First-principles data

At the rev-vdW-DF2 level, TaNb5AsP5 (Imm2) shows a calculated band-gap energy of 0.00 eV.